{"compound": "Si-I", "system": "carbon–vacancy complex (C_Si–V_Si), μ_tot(q = +1) = 1 μB, μ_tot(q = 0) = 0 μB", "method": "HSE06 hybrid DFT", "remark": "the spin is unsure; may be a broken-symmetry spin state", "charge-state transition level (+1/0) referenced to the VBM [eV]": 0.21, "charge-state transition level (+1/0) under the CBM [eV]": 0.93}